DFT results

Au4Rh3La2 (space group Fmmm, no. 69); r2SCAN meta-GGA; net spin magnetisation including spin-orbit coupling 1.31 μB per formula unit